First-principles data

## KAgBr2 (P4/nmm)
r²SCAN+D3(BJ)-ATM results
harmonic mean of the directional hole effective masses: 1.016 m₀

## cubic Li6PO5I (No. 216)
DFT (PBEsol) results
calculated direct band gap: 5.299 eV

## trigonal Sn3TiS7Te (No. 156)
PET-OMat-S (machine-learned potential) results
remark: doubtful: it includes the strain energy of another functional's geometry
formation energy: -0.53 eV per atom

## trigonal In3BN3P (No. 156), under biaxial strain of +1% in the (11-20) plane
DFT (PBEsol) results
volume: 14.8 Å3/atom

## tetragonal Cu2SiO4 (No. 122), under biaxial strain of +1.6% in the (001) plane, other dimensions fixed
WC results
electronic DOS in a window of about ±0.4 eV centered on the Fermi energy: 0.896 states/eV per atom
degree of spin polarisation around EF: -21.14 %
largest local spin magnetic moment μ_spin: 0.290 μB

## cubic Sc6Al2NO (No. 225)
hybrid DFT (HSE06) results
remark: without LO-TO splitting
top zone-centre optical mode: 528 cm⁻¹

## tetragonal silver oxide AgO (No. 131)
MACE-MPA-0 (machine-learned potential) results
remark: without LO-TO splitting
top zone-centre optical mode: 413 cm⁻¹

## monoclinic zirconium sulfide ZrS3 (No. 11), -2% strain applied along the [100] axis
GFN1-xTB (tight binding) results
remark: doubtful: it relaxed to a cell whose proportions differ from the given one's by over 8%
volume: 18.7 Å3/atom

## cubic AgSn2 intermetallic (No. 225), under biaxial strain of +0.8% in the (111) plane
vdW-DF results
remark: without LO-TO splitting
top zone-centre optical mode: 108 cm⁻¹

## cubic RuCuGaAl intermetallic (No. 216)
DFT-LDA results
electronic DOS in a window of about ±0.2 eV centered on the Fermi energy: 0.427 states/eV per atom
average electron speed at the Fermi level: 6.600 10⁵ m/s

## trigonal GaAlAsBi (No. 156)
DFT (PBEsol) results
formation energy: -0.08 eV per atom

## Hf2AlO (P63/mmc), on the lattice of Ti2AlO
SCAN results
electronic DOS in a window of about ±0.2 eV centered on the Fermi energy: 0.389 states/eV per atom

## BeCdO2 (I-42d), at 12 GPa
DD-r²SCANH results
calculated direct band gap: 4.203 eV

## tetragonal titanium carbide Ti4C3 (No. 139)
RPA@r²SCAN results
formation energy: -0.80 eV per atom

## rhombohedral Cd3Mg2S3Se2 (No. 160)
DFT (r2SCAN) results
remark: without LO-TO splitting
top zone-centre optical mode: 382 cm⁻¹

## COS (R3m), at 1.5 GPa
DFT-LDA results
min. optical phonon freq. at Γ (imag. as negative): 145.9 cm⁻¹

## tetragonal InAl2 intermetallic (No. 139)
HSEsol results
electronic DOS in a window of about ±0.2 eV centered on the Fermi energy: 0.398 states/eV per atom

## Cu2InGaSe4 (I-4)
DFT (r2SCAN) results
highest zone-center phonon frequency of the computed cell: 308.9 cm⁻¹
mixing energy relative to CuInSe2 and CuGaSe2 in the I-42m structure: -4.846 meV atom⁻¹

## rhombohedral lead cadmium sulfide PbCd5S6 (No. 146)
optPBE-vdW results
formation energy: -0.68 eV per atom

## BaCaNb2B8 (Immm)
DFT (r2SCAN) results
calculated density: 5.517 g/cm^3
average nearest-neighbor distance: 2.086 angstrom
lattice parameter a: 3.118 angstrom
lattice parameter b: 5.408 angstrom
c-axis length: 16.05 angstrom
average distance from Ca to its 12 nearest neighbors: 2.948 angstrom

## monoclinic Mg3Zn3S2Te3Se (No. 8), -1% strain applied along the [010] axis
DFT (PBEsol) results
volume: 25.9 Å3/atom

## cubic Zr6CuSn intermetallic (No. 200)
r²SCAN+D3(BJ)+SOC results
calculated VBM–CBM gap: 0.00 eV

## PdInO2 (P63/mmc)
SevenNet-l3i5 (machine-learned potential) results
formation energy: -1.01 eV per atom

## Ta3VW4 (P4/mmm)
vdW-DF3-opt1 results
formation energy: -0.08 eV per atom